Computed values

We ran PBEsol on the (110) NbO$_{4}$V surface in No. 12 (7.3 Å thick) and found that its surface energy is 0.76 J m⁻².